Computed values

We ran DFT-HSE06 on Sr2ZnCd3Al2Si2 in C2 and found that its formation energy is -0.3 eV/atom.
We ran N12 on TeO2 in Ima2 and found that its formation energy is -1.1 eV/atom. Experiment gives TeO2 (P41212) a formation enthalpy of -77.69 kcal/mol (298 K).